Calculated properties

r2SCAN with hybrid band edges predicts that amorphous Si0.8Ta0.2O2.1 on InAs (remark: a learned potential made the glass; this method failed its lab check) has a conduction-band offset (Si0.8Ta0.2O2.1 minus InAs) of 4.225 eV and a valence-band offset (InAs minus Si0.8Ta0.2O2.1) of 3.783 eV.